Calculated properties

[DFT (r2SCAN)] Y2Pd21Si6 in No. 225: absorption cross section per unit volume of a small sphere in water from 400 to 700 nm = 18 μm²/μm³, absorption cross section per unit volume of a small sphere in water from 700 to 1350 nm = 4.5 μm²/μm³